ZrCu₂Zn in Fm3̄m / PBE / calculated energy band gap 0.00 eV
Tl₂Zn₂O₃ in R32 / HSE06 / calculated energy band gap 2.39 eV
Zn2SiSe4 in I-4 / HSE06 / calculated energy band gap 2.82 eV
PbSiF₈ in C2/m / HSE06+D3 / calculated energy band gap 4.93 eV
ZrNF in P4/nmm / HSE06 / calculated energy band gap 3.31 eV
ZnHTe in P3m1 / r²SCAN / calculated energy band gap 1.66 eV
C14 CeOs2 in P63/mmc / PBE / calculated energy band gap 0.00 eV; vs measured: band gap 0 eV (C14 (MgZn2 type), a metal, no gap)
IrPTe in Pbca / DD-RSH-CAM with spin-orbit coupling / calculated energy band gap 1.56 eV